Simulation summary

SevenNet-l3i5 (machine-learned potential) gives As2 Ga3 Sb1 (space group Cm) a volume of 25.6 Å³ per atom.
DFT-PBEsol gives In2AlAs3 (space group Pm) (+2.4% uniaxial strain along [100]) an energy relative to the unstrained cell of 3.760 meV/atom and a uniaxial stress, positive in tension of 1.933 GPa.
GW (G0W0@PBE) predicts that H2 S1 (space group P4₂nm) has a calculated smallest direct gap of 6.895 eV.
DFT-PBE gives B3 Co4 Fe3 Lu2 (space group P6/mmm) a largest spin moment on one atom of 1.920 μB.